Simulation summary

[PW6B95-D3(BJ)//ωB97X-D3(BJ)] pre-reaction complex of the gas-phase insertion MoOCl3 + SiCl2 → MoO(SiCl3)Cl2, spin multiplicity 2 (remark: not checked against measurements): enthalpy minus the summed enthalpies of the isolated reactants, all at 298 K = -76.0 kJ mol⁻¹
[r2SCAN+rVV10 on rescaled r2SCAN geometries] Rh (Fm-3m), vacancy-trapped phosphorus, P adjacent to 12 Rh (remark: not checked against measurements; it has a very soft mode at the vacancy, so its vibrations are rough): Eb(P–vacancy) for interstitial P (positive = bound, incl. r²SCAN ZPE) = 3.27 eV
[r2SCAN+rVV10] substrate-free ZrO2 film with a thickness of 6 cation layers, cut parallel to the (100) plane of the polar Pca21 crystal, polarization axis c, lattice free to relax in plane, areas based on the as-cleaved geometry, adsorbate-free (remark: not checked against measurements; the film left that phase as it relaxed, and what it became depends on the search): mean QTAIM charge of the cations in cation plane 1 from the surface (top and bottom averaged) = 2.62 e, mean QTAIM charge of the cations in cation plane 2 from the surface (top and bottom averaged) = 2.66 e, mean QTAIM charge of the cations in cation plane 3 from the surface (top and bottom averaged) = 2.67 e
[r2SCAN] Al (Fm-3m), in shear on (111) along [11-2], other stresses relaxed (remark: past the first instability in r2SCAN): strain perpendicular to the slip plane at a shear strain of 17.5% = 2.5 %, strain perpendicular to the slip plane at a shear strain of 19% = 2.8 %, strain perpendicular to the slip plane at a shear strain of 21% = 3.3 %, strain perpendicular to the slip plane at a shear strain of 24.5% = 4.0 %
[rev-vdW-DF2//r2SCAN+rVV10] bare surface of amorphous HfO2, reaction SiMe3(NMe2) → SiMe3* + NMe2* (dissociative adsorption), simulation box cross-sectional area: 1.19 nm2 (remark: r2SCAN+rVV10 missed its lab check on barriers; one patch of a glass that a learned potential made): E(TS) − E(adsorbed reactants) = 0.77 eV, energy of the transition state with respect to the infinitely separated reactants = -0.74 eV, Ea (reverse) = 1.30 eV, overall activation energy (maximum energy increase from any state to any later state) = 0.77 eV
[optB88-vdW//rev-vdW-DF2] Ta(NH)Br3(ads) → TaNBr3(ads) + H(ads) on ε-TaN(10-11) (N termination) (remark: the same calculation in rev-vdW-DF2 missed its lab check): energy barrier for the surface reaction from the adsorbed initial state = 0.61 eV
[harmonic transition-state theory on r2SCAN+rVV10//rev-vdW-DF2] bond-breaking step that turns adsorbed CH2C into adsorbed CHC plus hydrogen adatom on Co/Si-terminated CoSi(100) (remark: the same calculation in rev-vdW-DF2 missed its lab check on barriers; the slab's lower magnetic state isn't used): base-10 logarithm of the forward reaction rate constant in s⁻¹ at 200 °C = 5.3, base-10 logarithm of the forward reaction rate constant in s⁻¹ at 300 °C = 6.6, base-10 logarithm of the forward reaction rate constant in s⁻¹ at 400 °C = 7.6, 300 °C reverse rate constant per site at unit coverages, log10(k/s⁻¹) = 10.5
[rev-vdW-DF2] Br substituting for one Co atom at a depth of 1.9 Å in Co/Si-terminated CoSi2(110) (remark: metastable, as the impurity lies over 1 eV lower away from the site): vertical position of Br above the clean surface's outermost atoms = -1.33 Å, off-center displacement of Br = 0.60 Å, minimum Br–Si interatomic distance = 2.65 Å, Bader effective charge of Br = -0.61 e, maximum displacement of the host atoms = 1.05 Å
[HSE06 on r2SCAN geometries] amorphous mixed oxide of indium, gallium and zinc in the atomic proportions 4:2:3, In atom (bonded to 5 O; to 6 O without the defect; 2.44 Å from the defect) at interstitial H (charge +1; as a hydroxyl; nearest metals Zn at 2.3 Å, In at 2.4 Å, Ga at 2.5 Å, Zn at 2.7 Å and In at 3.0 Å) (remark: such values missed their lab check, which had only other elements; a learned potential made the glass; includes a lasting rearrangement of the glass): indium-115 quadrupolar coupling C_Q = -273 MHz
[rev-vdW-DF2] atomic B on the Si-terminated WSi2(112) surface (tetragonal phase) (remark: an adsorbed atom has sunk below the surface): Bader charge on the adsorbate (net) = -1.67 e, change in work function due to adsorption of one adsorbate per 1.24 nm² = 0.03 eV, highest unscaled harmonic adsorbate frequency ω_max = 617 cm^-1
[LAK on r2SCAN geometries] InGaZnO4 (amorphous, quench rate = 3 K/ps), O atom (bonded to 1 Ga and 2 Zn; to 2 Ga and 2 Zn without the defect; 2.97 Å from the defect) at interstitial H (charge +1; as a hydroxyl; nearest metals In at 2.6 Å, Zn at 2.6 Å, In at 2.6 Å, Ga at 2.7 Å and Zn at 2.9 Å) (remark: such values missed their lab check; a learned potential made the glass; includes a lasting rearrangement of the glass): ¹⁷O quadrupole coupling C_Q (eQV_zz/h) = 2.85 MHz
[r2SCAN+rVV10] otherwise H-covered 4H-SiC(11-20), reaction BH3(g) → BH2* + H* (dissociative adsorption; BH2 goes to the C atom and H to the Si atom) at two bonded surface atoms (bare Si and bare C), 1.07 nm² cell (remark: not checked against measurements): product energy referenced to the separated reactants = -3.18 eV